Q: What does r2SCAN give for ZrHfH in Cmme, #67?
A: The magnetic moment is 0.00 μB per atom.

Task: estimate the Boltzmann equation in PET-MAD, on a structure that the potential relaxed and DFT didn't result for TaLuO$_4$ in C2/m, #12 (temperature: 300).
Answer: mean lattice thermal conductivity at 300 K by the Boltzmann equation in a learned potential 5.99 W/(m K), lattice thermal conductivity in its best direction at 300 K by the Boltzmann equation in a learned potential 9.58 W/(m K), lattice thermal conductivity in its worst direction at 300 K by the Boltzmann equation in a learned potential 3.88 W/(m K), ratio of the best direction's lattice thermal conductivity to the worst's at 300 K by the Boltzmann equation in a learned potential 2.47, mean lattice thermal conductivity with one isotope of each element at 300 K by the Boltzmann equation in a learned potential 5.99 W/(m K) and mean width of the phonons, as a share of their frequency, at 300 K by the Boltzmann equation in a learned potential 2.5 %